| compound | case | functional | remark | ΔEB(Al 2p3/2) relative to the substrate line [eV] |
|---|---|---|---|---|
| hydroxylated α-Al2O3(0001), with 15.3 bridging OH per nm² | Al atom (bonded to 4 Cl) of intact adsorbed Al2Cl6, coverage 0.73 per nm² | HSE06 ΔSCF on r2SCAN+rVV10 geometries | its lab check passed, but had no case like this; partly dissociated, with a bond stretched by over 18% | 1.25 |